Computed values

| Formula | Symmetry | Method | Density [g/cm³] | Energy above competing phases [meV/atom] | Cohesive energy [eV/atom] | States at Fermi level [per eV per atom] |
|---|---|---|---|---|---|---|
| Ta2S4I | P-3m1 | r2SCAN+rVV10 | 6.62 | 47 | 5.34 | 0.64 |